Simulation summary

tetragonal NiMo2O6 in P4_2/mnm | r²SCAN+U | volume: 11 Å³ per atom
tetragonal K3CuO2 in P4_2/mnm, spin-restricted | r²SCAN | formation energy per atom: -1.2 eV/atom
ThCo2B6 in Immm | r²SCAN | bulk modulus K: 242 GPa
Mg5N2S2 in P-3m1 | r²SCAN | crystal density: 2.49 g cm⁻³ | energy above the convex hull of competing phases: 134 meV atom⁻¹ | cohesive energy of the solid: 3.80 eV/atom
rhombohedral Zr2V3Fe in R-3m | r²SCAN | maximum local magnetic moment: 1.85 μB | magnetisation μ0M: 0.13 T | magnitude of the spin polarization at the Fermi level: 35 %
Pd4Zn3Al in P4/mmm | r²SCAN | formation energy per atom: -0.7 eV/atom
chalcopyrite CuAlSe2 | r²SCAN | total magnetic moment per atom: 0.0 Bohr magnetons per atom
monoclinic SrSnS2 in Cc | rev-vdW-DF2 | total magnetic moment per atom: 0.0 Bohr magnetons per atom
trigonal Lu2CI2 in P3m1 | r²SCAN+rVV10 | crystal density: 8.14 g cm⁻³ | energy above the convex hull of competing phases: 60 meV atom⁻¹ | cohesive energy of the solid: 5.07 eV/atom
orthorhombic Rb2HfO3 in Cmc2_1 | r²SCAN+rVV10 | formation energy per atom: -2.6 eV/atom
tetragonal YPd2Ge2 in I4/mmm | r²SCAN | crystal density: 8.16 g cm⁻³ | cohesive energy of the solid: 4.85 eV/atom | density of states at the Fermi energy: 0.47 per eV per atom
monoclinic WMo2Se6 in Cm | r²SCAN+D4 | total magnetic moment per atom: 0.0 Bohr magnetons per atom
monoclinic K3SrTlSn3 in Cc | r²SCAN | formation energy per atom: -0.4 eV/atom
hexagonal NaAg3In2 in P6mm | r²SCAN | total magnetic moment per atom: 0.0 Bohr magnetons per atom
orthorhombic Ba6MgIrZn in Immm, spin-restricted | r²SCAN | volume: 43 Å³ per atom
hexagonal Eu(OH)3 | r²SCAN (remark: the magnetic order is undecided) | total magnetic moment per atom: 0.9 Bohr magnetons per atom
trigonal NaMnPO4·3H2O in P3 | r²SCAN+U+rVV10 | total magnetic moment per atom: 0.0 Bohr magnetons per atom
TaI4Br in Pmmn | r²SCAN+rVV10 | lattice energy: 84.5 kJ mol⁻¹
K2MnCr2Te5 in P3m1 | r²SCAN+rVV10 | volume: 29 Å³ per atom
GdInCl6 in R-3 | r²SCAN | total magnetic moment per atom: 0.9 Bohr magnetons per atom
Sm3CBi in Cmcm | r²SCAN | volume: 26 Å³ per atom
orthorhombic PbGd2TiO6 in Cmc2_1 | r²SCAN | crystal density: 7.14 g cm⁻³ | energy above the convex hull of competing phases: 89 meV atom⁻¹ | cohesive energy of the solid: 6.35 eV/atom
rhombohedral NaCu2P in R-3m | HSE | calculated band gap: 1.1 eV
cubic GdMg6Ag in Fm-3m | r²SCAN | crystal density: 3.64 g cm⁻³ | energy above the convex hull of competing phases: 154 meV atom⁻¹ | cohesive energy of the solid: 2.11 eV/atom | density of states at the Fermi energy: 0.38 per eV per atom
rhombohedral Ti3Ru4Sn4 in R-3m | r²SCAN | crystal density: 8.17 g cm⁻³ | cohesive energy of the solid: 5.08 eV/atom | density of states at the Fermi energy: 0.67 per eV per atom
cubic CsNaSiF6 in F-43m | r²SCAN0 | calculated band gap: 10.6 eV
Cu6Fe2SnS8 in P-4m2 | r²SCAN | maximum local magnetic moment: 3.14 μB | magnetisation μ0M: 0.00 T | energy advantage of parallel spin alignment over the best alternative arrangement: -215 meV per magnetic atom
tetragonal KLiTl2O4 in I-42m | a search for the first decomposition (r²SCAN), in part estimated by learned potentials | first-step weight loss due to O2 release: 1.9 %
tetragonal RbZn4GaAs4 in I-4m2 | HSE | calculated band gap: 0.5 eV
orthorhombic KAlH4 in Pnma | DD-r²SCANH | calculated band gap: 8.2 eV
Mn2V2O7 in C2/m | r²SCAN | volume: 22 Å³ per atom
orthorhombic MgGeP2 in Pna2_1 | r²SCAN+rVV10 | total magnetic moment per atom: 0.0 Bohr magnetons per atom